{"compound": "CaMgTl2BrCl5", "space_group": "No. 1", "system": "at 2 GPa", "method": "r²SCAN", "remark": "without LO-TO splitting", "top optical phonon [cm⁻¹]": 315}
{"compound": "SnZrCl6", "space_group": "No. 148", "system": "-0.8% uniaxial strain along [0001]", "method": "SOGGA", "volume [Å³ per atom]": 26.9}